Calculated properties

Formula & Space group & Functional & Remark & Result \\
\hline
hexagonal Hf3RhIrCuAl3 & P-6, no. 174 & r²SCAN & - & mean Bader charge on hafnium atoms 1.63 e; mean Bader charge on rhodium atoms -2.52 e; mean Bader charge on iridium atoms -3.10 e; mean Bader charge on copper atoms -2.65 e; mean Bader charge on aluminum atoms 1.13 e \\
tetragonal CeCdAsN & P4/nmm, no. 129 & r²SCAN & - & effective mass of electrons 6.10 m_0 \\
triclinic Ag2NiV2Te6 & P-1, no. 2 & r²SCAN+rVV10 & - & net magnetic moment μ 0.00 μB per atom \\
monoclinic Co4BP3 & Pm, no. 6 & r²SCAN & - & real part of the dielectric constant at a wavelength of 633 nm 12; optical dielectric constant (imaginary part, 633 nm) 21 \\
Co2AlSi & P4/mmm & r²SCAN & - & Co-3d N(E_F) per eV per Co atom 0.28; Al-3p N(E_F) per eV per Al atom 0.12; Si-3p N(E_F) per eV per Si atom 0.14 \\
tetragonal Ti2Co4GaAl & P4/mmm, no. 123 & r²SCAN & metallic, and in good metals electrons carry most of the heat & Pugh's ductility index (B/G) 1.49; speed of sound (longitudinal) 6.77 km s⁻¹; shear-wave speed c_s 4.03 km s⁻¹; Debye velocity 4.46 km s⁻¹; Debye temp. 575 K; minimum lattice contribution to the thermal conductivity 1.5 W/m-K \\
SrCuAu11 & C2/m & r²SCAN & - & plasma frequency ω_p 5.05 eV; square root of the mean-square Fermi velocity 8.83 ×10⁵ m/s; ρλ 18.1 ×10⁻¹⁶ Ω m²; minimum plasma frequency 4.56 eV; max. plasma freq. 5.46 eV; resistivity–mean free path product along the best axis 16.1 ×10⁻¹⁶ Ω m² \\
tetragonal TiSiS & P4/nmm, no. 129 & r²SCAN & - & average volume of titanium atoms by Bader partitioning 9.4 Å3; average volume of silicon atoms by Bader partitioning 15.8 Å3; average volume of sulfur atoms by Bader partitioning 19.4 Å3 \\
triclinic LaTaN3 & P1, no. 1 & r²SCAN shifted to the HSE06 gap & - & long-wavelength refractive index 2.92; electronic part of the relative permittivity (ε_el) 8.51; n(589 nm) 3.19; long-wavelength birefringence 0.173; Δn at 589 nm 0.238; threshold energy for direct absorption of 1 per micrometer 2.49 eV \\
monoclinic C7H4Ag3O5P & P2_1/c, no. 14 & r²SCAN+rVV10 & - & electric field gradient (EFG) V_zz at phosphorus nuclei -1.45 ×10²¹ V/m²; EFG asymmetry (P) 0.61 \\
orthorhombic La7Ir2Sn2 & Imm2, no. 44 & r²SCAN & - & total DOS at the Fermi energy calculated with SOC 0.94 per eV per atom \\
monoclinic Na3Nd2TmTe6 & C2/m, no. 12 & r²SCAN+rVV10 & - & mean Bader charge on sodium atoms 0.86 e; mean Bader charge on neodymium atoms 1.77 e; mean Bader charge on thulium atoms 1.81 e; mean Bader charge on tellurium atoms -1.32 e \\
YPt4Zn & F-43m & r²SCAN & - & ħω_p (intraband, unscreened) 4.30 eV; lowest plasmon excitation energy 10.43 eV; opaque-surface solar absorptance α_sol 40 %; T_lum (film thickness 10 nm) 17 %; average interband contribution to Im(ε) in the 800–2500 nm range 39 \\
MgCu2-type TmPt2 & - & r²SCAN & - & real part of the dielectric constant at a wavelength of 633 nm 16; optical dielectric constant (imaginary part, 633 nm) 18 \\
CoMn2Te4 & C2/m & r²SCAN & - & Co-3d N(E_F) per eV per Co atom 0.35; Mn-3d N(E_F) per eV per Mn atom 0.15; Te-5s N(E_F) per eV per Te atom 0.011; Te-5p N(E_F) per eV per Te atom 0.44 \\
tetragonal Cu2MgSnTe4 & I-4, no. 82 & r²SCAN+rVV10 & - & 16 component of the elastic stiffness tensor in Voigt notation 1.3 GPa \\